{"formula": "CsK₂Ho(PO₄)₂", "sg": "P-3m1", "xc": "r2SCAN+rVV10", "remark": "4f levels left out", "calculated bandgap energy [eV]": 5.84}